When decomposition of adsorbed CCHC(C)CHCHCC to adsorbed CCHCCHCHCC and adsorbed atomic carbon on the Ru(0001) surface is calculated with harmonic transition-state theory on rev-vdW-DF2 (remark: this method missed its lab check on barriers), the log10 k_fwd (s⁻¹) at 200 °C is 1.3, the log10 k_fwd (s⁻¹) at 300 °C is 3.5, the log10 k_fwd (s⁻¹) at 400 °C is 5.0 and the base-10 logarithm of the per-site reverse rate constant in s⁻¹ at 300 °C and unit coverages is 2.4.
When yttrium–cerium co-doped tetragonal Hf0.5Zr0.5O2 (P42/nmc), on 12.5% and 6.25% of cation sites respectively, with 3.12% of O sites vacant as compensation (zero external stress, random alloy modelled by one Hf13Zr13Y4Ce2O62 SQS) is calculated with HSE (remark: not checked against measurements; the tetragonal cell is distorted, and is tetragonal only on average; nearer to cubic than to tetragonal), the short lattice constant of the pseudocubic cell is 5.137 angstrom, the intermediate pseudocubic lattice parameter is 5.149 angstrom and the long-axis lattice parameter of the pseudocubic cell is 5.152 angstrom.
We ran r2SCAN on r2SCAN+rVV10 geometries on the reaction As-As + H2O → As-OH + H-As of one molecule with one As-As bond in As2Se3 in non-crystalline form (mean of representative bonds, n = 3) (remark: the same calculation in r2SCAN+rVV10 missed its lab check on reaction energies; a learned potential made the glass; many such bonds gave no path; at some sites the attacked bond doesn't fully break) and found that its ΔrE relative to the infinitely separated molecule and glass, negative if exoergic is 1.11 eV.
We ran r2SCAN+rVV10//rev-vdW-DF2 on the reaction CHOH* → HCO* + H* on Ir(111) (remark: the same calculation in rev-vdW-DF2 missed its lab check) and found that its ETS − EIS, with the adsorbed reactant as initial state is 0.44 eV.
We ran HSE06 on r2SCAN+rVV10 geometries on polar orthorhombic (Pca21) ZrO2 with Ta on 12.5% of the cation sites and compensating vacancies on 3.12% of the cation sites (stress-free, one quasi-random Zr27Ta4O64 cell, uniform polarization reversal with oxygen crossing the cation planes, through Pbcm) (remark: not checked against measurements) and found that its polarization reversal barrier is 154.4 meV per formula unit.
When Hf on Si's site next to Si on N's site in β-Si3N4 [P63/m] (charge +4, Cs symmetry, local vibrational mode: the highest of 4 found about its light atoms, mainly a stretch of N-Si) is calculated with r²SCAN (remark: further local modes may be missing; may lie within the host's longitudinal optical band), the harmonic wavenumber is 1146 cm⁻¹ and the harmonic LVM frequency ω with ³⁰Si instead of ²⁸Si as the defect Si atom is 1142 cm⁻¹.
When substitutional N at the O site in a-InGaZnO with In:Ga:Zn = 2:1:3 (average over sites) is calculated with r²SCAN (remark: a learned potential made the glass; not checked against measurements, and a related check on crystals missed; the RPA puts such levels lower in energy), the trap depth Ec − Et (+/-) is 0.42 eV.
We ran HSE on N occupying the oxygen site in underdense a-InGaZnO4 (ρ = 5.24 g cm⁻³) (O site with d(O–Ga) = 1.82 Å, d(O–Zn) = 1.90 Å, d(O–In) = 2.11 Å in the defect-free cell) (remark: a learned potential made the glass; not checked against measurements, and a related check on crystals missed; the RPA puts such levels lower in energy; one site in one model; includes a lasting rearrangement of the glass) and found that its trap depth Ec − Et (+/-) is 1.23 eV.
When the reaction O-H* + GeH4 → O-GeH3* + H2 on methyl-terminated amorphous SiO2 with residual OH (2.8 Si-CH3 and 1.4 OH per nm²), a model of SiOCH (slab cell with a surface area of 1.45 nm²) is calculated with r2SCAN+rVV10 (remark: one patch of a glass that a learned potential made; the slab may have a lower form), the Bader atomic charge of the O atom taking part in the reaction, at the transition state is -1.48 e and the Bader atomic charge of the Ge atom taking part in the reaction, at the transition state is 1.56 e.
When NiSi (nickel monosilicide) [Pnma] (MnP structure with b < a < c, under uniaxial tensile stress in the [011] direction) is calculated with r²SCAN (remark: the structure may change to another form before the highest stress; not well converged with the k-mesh, so an early peak may not be real; past the peak, where the crystal may have given way), the true tensile stress σ at ε = 19.7% is 16.5 GPa.
We ran r2SCAN ΔSCF on r2SCAN+rVV10 geometries on an O atom (in C12H27HfO3; bonded to C and Hf) of the adsorbed product of the step O-H* + Hf(OtBu)4 → O-Hf(OtBu)3* + tBuOH on HfO2(-111) (monoclinic, hydroxylated, 2.3 terminal OH nm⁻² + 2.3 bridging OH nm⁻²) (adsorbate coverage of 0.76 per nm²) (remark: its lab check passed, but had no case like this; the product may have lower forms) and found that its O 1s binding energy (referenced to the vacuum level of the adsorbate-free surface, calibrated to one measured line) is 536.17 eV, its O 1s CLS relative to the substrate component is 0.97 eV, its O 1s BE shift from the substrate line (initial-state part only) is 0.32 eV and its final-state term of ΔEB(O 1s) relative to the substrate peak is 0.65 eV.
We ran GGA-PBEsol on rock salt AlN with Ge on 18.8% of the cation sites and compensating vacancies on 6.25% of the cation sites (stress-free, one quasi-random Al36Ge9N48 cell) (remark: the same calculation in HSE06 missed its lab check) and found that its calculated bandgap (counting any defect levels) is 2.38 eV.